r²SCAN+rVV10 predicts that orthorhombic Zr2YTe3 (Pmmn) has a magnetic moment of 0.00 μB per atom.